Calculated properties

Formula  Symmetry  Case  Functional  Result
Os2NpSi2  I4/mmm  -  LDA (VWN)  DOS within ~0.2 eV of E_F 2.300 states/eV per atom; spin polarisation near the Fermi level 74.37 %; largest local spin magnetic moment μ_spin 3.195 Bohr magnetons
YSb  Pm-3m  lattice fixed to that of LaSb  vdW-DF-cx  DOS within ~0.2 eV of E_F 0.890 states/eV per atom
Ir6Ru2Cr  C2/m  ε_biax = +1.6% in the (001) plane, all other strains zero  DFT-PBEsol  DOS within ~0.2 eV of E_F 0.942 states/eV per atom; E_strained − E_unstrained 17.99 meV per atom; mean in-plane stress σ_∥ (positive = tensile) 12.52 GPa
ZnCu2Si2  C2/m  biaxially strained by +1% in the (001) plane  DFT-HSE06  DOS within ~0.2 eV of E_F 0.241 states/eV per atom; mean in-plane stress σ_∥ (positive = tensile) 1.714 GPa